formula & symmetry & functional & remark & energy relative to the composition-weighted average of Ba3WO6 and Sr3WO6 in their C2/m forms [meV per atom] \\
\hline
Ba2SrWO6 & C2/m & hybrid DFT (HSE06) & doubtful: it includes the strain energy of another functional's geometry & -58.83 \\